Simulation summary

Task: estimate the r2SCAN-D4//ωB97X-D3(BJ) result for the gas-phase dissociative ionization e⁻ + AsMe → As⁺ + CH3 + 2 e⁻ (remark: not checked against measurements; an atom's spin-orbit lowering may be too small).
Answer: thermochemical threshold Eth(0 K) 12.29 eV